Calculated properties

1. Sn3Sb6Te7Se5 [P1]: LDA (remark: doubtful: the gap is so narrow that the bands may be inverted) hole mass (harmonic mean over directions) 0.235 m_e
2. CsAuClF2 [C2/m]: r2SCAN (remark: doubtful) hole mass (harmonic mean over directions) 4.270 m_e
3. Re2S3Se [P-1], nanosheet, 2 ML: LDA hole mass (harmonic mean over directions) 1.603 m_e
4. Hg2MgZn3SSe5 [Cm]: PBEsol hole mass (harmonic mean over directions) 0.177 m_e, energy of mixing from Hg2Zn4SSe5 and Hg2Mg4SSe5 in the Cm structure 1.525 meV/atom
5. Zn6TeSe5 [C2]: r2SCAN (remark: doubtful) hole mass (harmonic mean over directions) 0.393 m_e
6. MgHgTe2 [Pmn2_1]: r2SCAN hole mass (harmonic mean over directions) 0.431 m_e, shear modulus (Hill average) 13.73 GPa, Young's modulus (Hill average) 36.84 GPa, Poisson's ratio (Hill average) 0.342, longitudinal speed of sound in a polycrystal 3.148 km/s, transverse speed of sound in a polycrystal 1.544 km/s
7. Li8ZnCdN4 [P2/m]: TASK hole mass (harmonic mean over directions) 1.318 m_e, median energy of the optical transitions 5.486 eV
8. Ga2Al3PAs4 [R3m]: PBEsol hole mass (harmonic mean over directions) 0.187 m_e
9. Cs3RbPb4Br12 [Im-3m]: SCAN hole mass (harmonic mean over directions) 0.177 m_e
10. HgMg3Te4 [Cm]: HLE16 hole mass (harmonic mean over directions) 0.378 m_e
11. Pb6S2Te3Se [Cm]: PBEsol (remark: doubtful) hole mass (harmonic mean over directions) 0.107 m_e
12. Cs2GeBr5I [I4mm]: AM05 hole mass (harmonic mean over directions) 0.967 m_e
13. Ti3Sn5O16 [C2]: r2SCAN (remark: doubtful) hole mass (harmonic mean over directions) 2.360 m_e
14. MgHgZn2Se4 [Cm]: PBEsol hole mass (harmonic mean over directions) 0.277 m_e, shear modulus (Hill average) 19.29 GPa, Young's modulus (Hill average) 51.82 GPa, Poisson's ratio (Hill average) 0.343, longitudinal speed of sound in a polycrystal 3.792 km/s, transverse speed of sound in a polycrystal 1.852 km/s
15. TiSiC2 [Pmc2_1]: OFR2 hole mass (harmonic mean over directions) 0.562 m_e
16. Fr8HfZrTe8 [Amm2]: r2SCAN hole mass (harmonic mean over directions) 1.563 m_e, energy of mixing from Fr4HfTe4 and Fr4ZrTe4 in the I-42m structure 0.025 meV/atom
17. SrMgO2 [P3_121]: mBEEF (remark: doubtful) hole mass (harmonic mean over directions) 3.523 m_e
18. Li2SrPH [Cmcm]: r2SCAN hole mass (harmonic mean over directions) 0.475 m_e, shear modulus (Hill average) 34.51 GPa, Young's modulus (Hill average) 81.59 GPa, highest zone-centre vibration of the computed cell 1014 cm⁻¹, Poisson's ratio (Hill average) 0.182, longitudinal speed of sound in a polycrystal 5.716 km/s
19. Cs2SnCl6 [P-3m1]: LDA (remark: doubtful) hole mass (harmonic mean over directions) 3.571 m_e
20. CaAlAsO [P6_3mc]: LDA hole mass (harmonic mean over directions) 0.319 m_e
21. Ge5Si [P21]: GAM hole mass (harmonic mean over directions) 0.292 m_e
22. KNaTeBr6 [P312]: LDA (remark: doubtful) hole mass (harmonic mean over directions) 3.729 m_e
23. InGaS2 [C2/m]: LDA hole mass (harmonic mean over directions) 0.301 m_e
24. Zn4Cd6SeSTe8 [P1]: PBEsol hole mass (harmonic mean over directions) 0.160 m_e, energy of mixing from Zn2Cd3SeTe4 and Zn2Cd3STe4 in the Cm structure 0.166 meV/atom
25. zinc blende MgSe [F-43m]: r²SCAN+D3(BJ)-ATM hole mass (harmonic mean over directions) 0.570 m_e
26. Mg4SeTe3 [Amm2]: PBEsol+D3(BJ) hole mass (harmonic mean over directions) 0.438 m_e
27. Ba3Pb5O8 [I4mm]: PBEsol+D3 hole mass (harmonic mean over directions) 1.797 m_e
28. CsK3Te2Cl8I4 [P-4m2]: PBEsol hole mass (harmonic mean over directions) 0.941 m_e, highest zone-centre vibration of the computed cell 270.4 cm⁻¹, median energy of the optical transitions 4.488 eV
29. CuAgGeS3 [P1]: r2SCAN hole mass (harmonic mean over directions) 0.437 m_e, energy of mixing from Cu2GeS3 and Ag2GeS3 in the Cc structure 9.244 meV/atom
30. GaAl4N5 [I-4]: LDA hole mass (harmonic mean over directions) 0.627 m_e
31. Rb3KNa2Li2Te4 [Fmm2]: r2SCAN (remark: doubtful) hole mass (harmonic mean over directions) 1.008 m_e
32. Li2AlGaTeSe3 [P1]: MS1 hole mass (harmonic mean over directions) 0.530 m_e